ordered Hf$_{0.8}$Zr$_{0.2}$N in #87, substitutional Cl on the N site (Cl$_{N}$) (next to 5 Hf and 1 Zr), Cl doping level: 20% by rev-vdW-DF2 -> DOS within ~0.4 eV of E$_{F}$ 0.324 states/eV per atom
Cd$_{3}$Se$_{2}$Te in #156, substitutional P on the Se site (P$_{Se}$) (site 2 of 2), P doping level: 25% by r²SCAN+D3(BJ) -> calculated largest E$_{g}$ near the Fermi energy 0.323 eV, calculated energy gap between occupied and unoccupied states 0.000 eV
Al4As3Sb in Cm, (010) surface, 6.2 Å film by HSE06@PBE -> calculated minimum direct band gap 0.879 eV
SrCaZn4P4 in C2/m, (010) surface, 4.0 Å film by HSE06@PBE -> calculated minimum direct band gap 2.336 eV
Sb2STe2 in R3m by BLYP (remark: doubtful: it includes the strain energy of another functional's geometry) -> formation energy from the elements 0.0 eV/atom
monoclinic HfO2 in P21/c, (010) surface, 5.2 Å film by HSE06@PBE -> calculated energy gap 3.4 eV; vs experiment: bulk HfO2 (monoclinic, P21/c): band gap = 5.8 eV
HfSnO$_{4}$ in #65, neutral Hf vacancy (V$_{Hf}$), supercell of 24 atoms by DFT (PBE) -> avg. 1NN radial relaxation around the defect (+ outward, − inward) 0.161 angstrom, displacement d$_{max}$ of the most displaced host atom 0.188 angstrom
Na$_{3}$Sn in #139 by DFT (PBEsol) -> unit cell dimension a 4.790 angstrom, c-axis length 9.550 angstrom, crystal density 2.844 g/cm^3, mean nearest-neighbour distance 3.382 angstrom, minimum atomic pair distance r$_{min}$ 3.382 angstrom
SrCo2As2 in I4/mmm, (101) surface, 11.1 Å film by DFT (PBEsol) -> calculated energy gap 0.0 eV
RuPd$_{2}$NiGe$_{2}$ in #115 by DFT (PBE) -> DOS within ~0.4 eV of E$_{F}$ 0.716 states/eV per atom
MnBiSbTe$_{4}$ in #160, two-dimensional crystal, number of layers: 1 by SCAN -> ionisation energy 4.7 eV
ZrTi$_{5}$N$_{6}$ in #12, (1 0 0) facet, film 12.8 angstroms in thickness by vdW-DF-C09 (remark: doubtful: it includes the strain energy of another functional's geometry) -> γ$_{surf}$ 2.1 J/m2